Computed values

Formula & Symmetry & System & Method & Remark & Result \\
\hline
nickel monosilicide (NiSi) & Pnma & Ni-site Pd (PdNi), rich limits set by the pure elements or spontaneous vacancies, ignoring other compounds & optB86b-vdW on r²SCAN geometries & not checked against measurements & solution energy (Ni-rich, Pd from bulk Pd) 0.22 eV; solution energy (Si-rich, Pd from bulk Pd) -0.76 eV \\
silicon (Si) & - & Ti substitutional (TiSi), charge -1, spin 1/2, about D2d symmetry, nucleus: Si with 4 Si at 2.36 Å, 6.66 Å from the atom with the most spin, mean of 8 alike & DFT-HSE06 & sensitive to the k-mesh & net spin on the atom (in its Voronoi cell) 0.000 electrons \\
bare α-quartz SiO2(0001), closed by siloxane bridges & - & reaction BCl3 → BCl2* + Cl* (dissociative adsorption), 1.44 nm² cell & r²SCAN+rVV10 & may be largely strain; charges from the smooth valence density & total Bader charge of the atoms that came from the gas (with the products adsorbed) 0.07 e \\
trigonal yttrium oxyfluoride & - & Y-site Sn (SnY) & r²SCAN with HSE06 band edges & this method missed its lab check on levels & zero phonon line (hole capture at charge -1) 3.56 eV; relaxation energy (hole capture at charge -1) 1.40 eV; mean phonon energy (hole capture at charge -1) 51 meV; lower bound on the Huang Rhys factor (hole capture at charge -1) 27.4; classical barrier to nonradiative capture (hole capture at charge -1) 0.83 eV; emission width at 300 K (hole capture at charge -1) 0.73 eV \\
HfO2:Sc (Pca2₁, 12.5% cation-site substitution, 3.12% of O sites vacant for charge balance) & - & (111) film at +2% biaxial strain, one quasi-random Hf28Sc4O62 cell & DFT (LDA) & not checked against measurements & mean static permittivity (at fixed strain) 23.4; static permittivity normal to the film (at fixed strain) 22.6; mean optical permittivity 5.07; static permittivity along the long axis a (at fixed strain) 20.7; static permittivity along b (at fixed strain) 23.8; static permittivity along the polar axis c (at fixed strain) 25.6 \\
complexation equilibrium [NiF3(H2O)3]⁻(aq) + F⁻(aq) ⇌ [NiF4(H2O)2]²⁻(aq) + H2O & - & - & PBE0-D3(BJ)/SMD//B3LYP-D4 with 12 explicit outer waters & the same calculation in ωB97M-V/SMD missed its lab check; the method's mean absolute error on like measurements is 2.2 log units; a species may have a lower form & log10 of the binding constant at 25 °C -3.1 \\
gas-phase dissociative ionization e⁻ + CuCl(PMe3) → CuCl + PMe3⁺ + 2 e⁻ & - & - & ωB97M-V//ωB97X-D3(BJ) & not checked against measurements & thermochemical threshold energy at 0 K 9.98 eV \\
interstitial H in amorphous In-Zn oxide (In:Zn = 2:1) & - & 168-atom sample no. 4, Fermi level at the conduction band minimum, against ½H2 & DD-PBE0 & a learned potential made the glass; not checked against measurements & formation energy at the most stable site (charge +1) -1.37 eV; formation energy at the most stable site (charge -1, counting only the hydride at -1) 0.38 eV; formation energy at the most stable site (charge -1, as a hydroxyl beside two trapped electrons) -0.06 eV \\